Computed values

[r²SCAN] Mn₂SiB₂ in Cmmm: crystal density = 5.83 g/cm³, E_hull (compound itself excluded from the hull) = 77 meV atom⁻¹, cohesive energy (E_coh) = 5.00 eV/atom, total density of states (TDOS) at EF = 0.17 per eV per atom
[r²SCAN] Mn2Pd5Zn in Cmmm: crystal density = 10.00 g/cm³, E_hull (compound itself excluded from the hull) = 8 meV atom⁻¹, cohesive energy (E_coh) = 4.04 eV/atom, total density of states (TDOS) at EF = 0.31 per eV per atom
[r2SCAN+rVV10] CaZn₂As₂ in P-3m1: crystal density = 5.19 g/cm³, E_hull (compound itself excluded from the hull) = -95 meV atom⁻¹, cohesive energy (E_coh) = 3.14 eV/atom [experimental value: density = 5.06 g/cm³ (CaAl2Si2 type, X-ray density, X-ray diffraction)]
[r²SCAN] wolframite-type ScTaO4 in P2/c: crystal density = 6.89 g/cm³, E_hull (compound itself excluded from the hull) = -71 meV atom⁻¹, cohesive energy (E_coh) = 7.37 eV/atom